First-principles data

Calculations on Ag5Cr2F12 (C2/m) with r2SCAN+U shifted to the HSE06 gap yield a long-wavelength refractive index of 1.90, an electronic dielectric constant of 3.61, a long-wavelength Δn of 0.319, a birefringence Δn at 589 nm of 2.039, a photon energy hν at the 1 per micron onset of direct absorption of 1.98 eV and a calculated absorption onset energy minus bandgap of 0.05 eV. With r2SCAN, we obtain for Hf5TaRu6 (Immm) a stiffness coefficient c$_{44}$ of 88.7 GPa, a stiffness coefficient c$_{55}$ of 132 GPa and a stiffness coefficient c$_{66}$ of 87.8 GPa. With r2SCAN, we obtain for O9 Sb1 V3 (Cc) a ΔE$_{f}$ of -2.27 eV atom⁻¹. With r2SCAN, we obtain for Cr1 In5 Sr1 (P4/mmm) a ratio of absorption cross-section to particle volume for a small sphere suspended in water at wavelengths of 400 to 700 nm of 14 μm²/μm³ and a ratio of absorption cross-section to particle volume for a small sphere suspended in water at wavelengths of 700 to 1350 nm of 3.5 μm²/μm³.